{"formula": "YHBrI", "sg": "P6_3mc, No. 186", "case": "atomically thin sheet, 2-layer-thick film", "xc": "PET-OMat-S+D3(BJ) (machine-learned potential)", "cleavage energy [J/m2]": 0.28}
{"formula": "FeCuO", "sg": "P4/nmm, No. 129", "case": "atomically thin sheet, 2-layer-thick film", "xc": "DFT (LDA)", "remark": "not the ground state", "cleavage energy [J/m2]": 1.00}